DFT results

| Crystal | Space group | Case | Method | Remark | Result |
|---|---|---|---|---|---|
| ilmenite lithium metaniobate | - | (11-20) facet, 5.2 Å film | PBEsol | - | ionization energy 7.15 eV |
| ZrSiGe2O8 | P2/m | - | GW (G₀W₀@PBEsol) | - | theoretical band gap 3.56 eV |
| In2SeS | Pmn21 | (100) surface, 8.2 Å film | r2SCAN | doubtful: it includes the strain energy of another functional's geometry | surface energy 0.50 J/m² |
| AuInSe2 | R3m | atomically thin sheet, 3 layers | PBE+D3(BJ) | - | density of states within about 0.2 eV of the Fermi level 0.180 states/eV per atom |
| In2Ga2As3Sb | R3m | Mg substituting for In (next to 4 As), 1 in 8 | LDA | doubtful: it includes the strain energy of another functional's geometry | substitution energy -0.11 eV |
| ZrTiGe2 | Amm2 | - | PBE | - | lattice constant a 7.553 Å; lattice constant b 3.861 Å; lattice constant c 4.890 Å; density 6.623 g/cm³; mean distance to the nearest neighbour 2.670 Å; shortest distance between two atoms 2.634 Å |
| GaAlS3 | C2/m | (010) surface, 3.6 Å film | HSE06@PBE | - | theoretical smallest direct gap 2.551 eV |
| TaNbCN | P3m1 | (11-20) surface, 4.5 Å film | MACE-MPA-0 (machine-learned potential) | - | surface energy 2.48 J/m² |